Calculated properties

[transition-state theory on optB88-vdW//r²SCAN+rVV10] amorphous Al2O3 with 7.2 OH per 100 Å² of surface, WCl5 adsorbed on a full inhibitor layer of acetylacetone (enol) (bound by Hacac + OH* → C5H7O2* + H2O; 3.6 per nm²), less one molecule per cell,, 1.11 nm² supercell (remark: not checked against measurements; one patch of a glass that a learned potential made; the slab has a lower form; with estimated vibrations): Arrhenius activation energy Ea,des for desorption of the intact molecule, T = 400 °C = 1.10 eV, log10 of the rate constant for non-dissociative desorption in s⁻¹ at 250 °C = 7.5, log10 of the rate constant for non-dissociative desorption in s⁻¹ at 400 °C = 9.8, log10 of the rate constant for non-dissociative desorption in s⁻¹ at 550 °C = 11.3
[HSE06 ΔSCF on r²SCAN geometries] amorphous InGaZnO4 with a low mass density of 5.53 g cm⁻³, O atom (neighbours Ga at 1.83 Å (which has 4 O), Zn at 2.05 Å (5 O), Zn at 2.20 Å (5 O), In at 2.27 Å (6 O); 3.55 Å from the defect) at an O vacancy (charge +2; the missing O was bonded to 1 In, 2 Ga and 1 Zn; nearest metals In at 2.4 Å, Ga at 2.5 Å, Zn at 2.5 Å, Ga at 2.7 Å and Ga at 3.3 Å) (remark: not checked against measurements; a learned potential made the glass; without the cell's charged background, about 0.2 eV higher per unit of positive charge): O 1s XPS binding energy shift vs. the mean over O atoms in the defect-free film = 0.08 eV
[transition-state theory on HSE06-D3(BJ)//r²SCAN+rVV10] wurtzite-phase ZnO(0001) hydroxylated to a coverage of 5.6 bridge-bonded OH per nm², RuO4 adsorbed, 1.08 nm² supercell (remark: not checked against measurements; includes a rearrangement of the surface; the polar slab has an unscreened field): Arrhenius activation energy Ea,des for desorption of the intact molecule, T = 250 °C = 0.88 eV, log10 of the rate constant for non-dissociative desorption in s⁻¹ at 150 °C = 6.8, log10 of the rate constant for non-dissociative desorption in s⁻¹ at 250 °C = 8.8, log10 of the rate constant for non-dissociative desorption in s⁻¹ at 350 °C = 10.2, log10 of the rate constant for non-dissociative desorption in s⁻¹ at 450 °C = 11.1
[RPBE ΔSCF on r²SCAN+rVV10 geometries] bare Co(0001), surface Co atom (bonded to 9 Co, and to F of the adsorbate; 0.1 Å above the adsorbate-free surface's top heavy atom; one of 4 alike) beside reacted XeF2 (split into Xe (with no bond to the surface) and 2 × F (on Co)), coverage 1.19 per nm² (remark: its lab check passed, but had no case like this; other products may be lower; about the mean of a spin-split line): Co 2p3/2 binding energy shift relative to the substrate peak = -0.19 eV
[r²SCAN+rVV10] perovskite SrTiO3 with 4 Ca for Sr in 8 formula units, one quasi-random cell, (001) film clamped to the lattice of SrVO3, space group Pm (remark: not checked against measurements; for one orientation of the dopants): maximum displacement d_max of O from its ideal site = 0.40 Å
[r²SCAN] N-for-O substitution in amorphous In-Zn oxide with 2 In to every 1 Zn, averaged over sites (remark: a learned potential made the glass; not checked against measurements, and a related check on crystals missed; the sites that gave a value needn't be typical): reaction energy for filling the oxygen vacancy with ½N2 (charge state 0 → -1, Fermi level at the CBM, negative if favorable) = 1.30 eV
[PBEsol + Landauer transport] carbon as an interstitial impurity at the asymmetric 35.4° Σ27 boundary (1 -4 1)∥(-11 -4 5) of bcc molybdenum, 67 sites prescreened with a machine-learned potential, this one at rank 14 from the most stable, 0.79 solute atoms per square nanometre (remark: the same calculation in r2SCAN missed its lab check on pure metals' clean boundaries): solute-induced increase in specific grain boundary resistance = 0.012 fΩ m², RA product = 0.920 fΩ m², mean electron reflectance with the (1 -4 1) grain as the incident side = 54.0 %, mean electron reflectance with the (-11 -4 5) grain as the incident side = 53.4 %, Landauer conductance per unit cross-sectional area = 0.5834 ×10¹⁵ S/m²
[GGA-PBEsol] HfO2 in the polar orthorhombic Pca2_1 structure with Y replacing 6.25% and Si replacing 3.12% of the cations, charge-balanced by vacancies on 1.56% of the O sites, zero stress, one Hf29Y2SiO63 special quasirandom structure (SQS) (remark: not checked against measurements): unit-cell edge length a = 5.235 Å, lattice parameter b = 5.035 Å, unit-cell parameter c = 5.065 Å
[PBEsol on r²SCAN+rVV10 geometries] V_O point defect at the 180° DW on (010) in o-Hf0.5Zr0.5O2 (Pca2_1), with the tetragonal pattern reversed and the polar layers in register, which is locally Pbca, cations ordered in planes that alternate along c, at +1% biaxial strain across the polar axis, charge 0, defect at (0.25, 0.25, 0.25) of the non-polar parent's cell, 4-fold O site, one defect per 53 Å² of wall (remark: not checked against measurements): binding energy between defect and domain wall, Eb > 0 for attraction = 0.016 eV, magnitude of the defect energy difference between the two domains = 0.023 eV
[rev-vdW-DF2] the reaction Al(N(CH3)2)3* + TiBr4* → Al(N(CH3)2)3Br* + TiBr3* on Al-terminated Al3Ti(110) (remark: this method puts whole depositions too far uphill; the program warned about an electronic state): energy of reaction with all species adsorbed separately = 0.47 eV
[scalar-relativistic ωB97M-V] Ga + Ir system (two neutral atoms in free space), lowest-energy state found, separate α and β spatial orbitals (remark: unlike r2SCAN's): N↑ − N↓ at 1.6 Å separation = 0.00
[LAK on r²SCAN geometries] amorphous ternary oxide containing indium and zinc in a mole ratio of 1 to 1, O atom (bonded to 2 In and 1 Zn at 1.91 to 2.10 Å), quenched structure 4, no defects (remark: such values missed their lab check; a learned potential made the glass): ¹⁷O C_Q = 3.57 MHz
[rev-vdW-DF2] an adlayer of Cp on Rh(211), 1.78 nm² cell (remark: not checked against measurements): mean reaction energy per adsorbate for forming the adlayer from CH4(g) and H2(g), at 3.9 nm⁻² = 4.42 eV, mean reaction energy per adsorbate for forming the adlayer from CH4(g) and H2(g), at 4.5 nm⁻² = 4.72 eV
[ωB97M-V//ωB97X-D3(BJ)] the gas-phase dissociation ZrOBr⁺ → ZrBr⁺ + O (remark: not checked against measurements): ΔE of dissociation at 0 K = 7.17 eV
[a collision-limit estimate on ωB97M-V//PBE0-D3(BJ)] gas-phase reaction GaMe2(SH) → GaMe2 + SH (remark: not checked against measurements): maximum possible log10 k∞ at 200 °C, k∞ in s⁻¹ = -23.7, maximum possible log10 k∞ at 300 °C, k∞ in s⁻¹ = -16.5, maximum possible log10 k∞ at 400 °C, k∞ in s⁻¹ = -11.5
[optB88-vdW//rev-vdW-DF2] surface step AlH2(N(CH3)3)* → AlH2* + N(CH3)3* on the Al/Ir-terminated IrAl(110) surface (remark: the same calculation in rev-vdW-DF2 missed its lab check; a bond is so stretched that an adsorbate may be little more than its pieces; only an estimate, as no saddle converged): activation energy from the adsorbed reactant = 0.85 eV
[harmonic transition-state theory on r²SCAN+rVV10//rev-vdW-DF2] cleavage of SiH2CH2CHCH2* into CH2CHCH2* and SiH2* on δ-Ni2Si(100) terminated by Ni (axis convention b < a < c) (remark: the same calculation in rev-vdW-DF2 missed its lab check on barriers): log10 of the forward rate constant in s⁻¹ at 200 °C = 1.7, log10 of the forward rate constant in s⁻¹ at 300 °C = 3.8, log10 of the forward rate constant in s⁻¹ at 400 °C = 5.2, log10 of the site-normalized backward rate constant in s⁻¹ at unit coverages, 300 °C = 6.4
[HSE06-D3(BJ)//r²SCAN+rVV10] α-quartz SiO2(0001) with 9.7 geminal silanols per nm², etch step (*O)Si(OH)3 + H2O(g) → *OH + Si(OH)4(g) (H2O breaking the last Si-O back bond, with a neighbouring group of the surface as the proton's relay; once the site has reacted with 1 H2O), 1.44 nm² cell (remark: not checked against measurements): initial-state adsorption energy Ead (negative for binding) = -0.64 eV, ΣE(isolated products) − ΣE(isolated reactants) = 0.85 eV, reaction energy from separated reactants to adsorbed products = -0.20 eV, energy required to desorb the volatile reaction product = 1.05 eV
[B2GP-PLYP-D3(BJ)//ωB97X-D3(BJ)] Cl⁻ production by DEA to gas-phase MoCl3(NH2) with MoCl2(NH2) as the neutral fragment (remark: not checked against measurements): 0 K thermochemical limit for the reaction = -0.07 eV
[GGA-PBEsol] non-polar orthorhombic (Pbcn) HfO2 with Ce on 12.5% of the cation sites, with the dopants clustered on neighbouring sites, Hf28Ce4O64 supercell, zero stress: shortest edge length of the pseudo-cubic unit cell = 4.994 Å, intermediate pseudo-cubic cell parameter = 5.218 Å, largest pseudocubic lattice parameter = 5.667 Å
[GGA-PBEsol] CuNi2Ti (space group Pmmn, orthorhombic), a < b setting (remark: not checked against measurements): λe-ph = 0.215, electron–phonon transport coupling parameter λtr for current along a = 0.206, transport electron-phonon coupling constant λtr along b = 0.213, transport electron-phonon coupling constant λtr along c = 0.232, ωln (log-averaged phonon frequency) = 21.2 meV
[TASK] N dangling bond (backed by three Ga) near the interface of Si3N4 on the polar faces of GaN, 1.0 Å into the GaN from its (000-1) nitrogen-face interface with Si3N4 (interface 2) (remark: one site in one model; the same calculation in HSE06 failed its lab check on Si and SiC): ε(0/-1) − E_VBM, GaN = 0.79 eV
[r²SCAN+rVV10] Y/F co-doped Hf0.5Zr0.5O2 (antipolar o-phase, Pbca, 6.25% Y on cation sites, 3.12% F on anion sites), zero stress, one Hf15Zr15Y2O62F2 special quasirandom structure (SQS): mean net Bader charge of Y = 2.26 e, mean net Bader charge of Hf = 2.73 e, mean net Bader charge of Zr = 2.69 e, mean net Bader charge of O = -1.36 e, mean net Bader charge of F = -0.82 e
[LC-ωPBE-D3(BJ)/SMD//B3LYP-D4] water attack on cluster-modeled GeO2 (Ge(OH)2F-OGe(OH)3) with Ge-O bond rupture in aqueous solution, associative pathway in pure water, 3 extra explicit H2O (remark: this method missed its lab check; in ωB97M-V/SMD it lies below a neighboring minimum, so is no barrier from that side): Gibbs energy ΔG of transition state 2 (transfer of hydrogen) relative to the infinitely separated reactants at 25 °C = 0.7 kJ/mol